{"formula": "Pr3NbO7", "sg": "Cmcm", "xc": "DFT-r2SCAN", "mh* along b [mₑ]": 1.1, "mh* along a [mₑ]": 2.5, "hole effective mass along the c axis [mₑ]": 5.3}
{"formula": "orthorhombic CsTmZnSe3", "sg": "Cmcm", "xc": "r2SCAN+rVV10", "mh* along a [mₑ]": 0.26, "hole effective mass along the c axis [mₑ]": 1.8, "mh* along b [mₑ]": 4.7}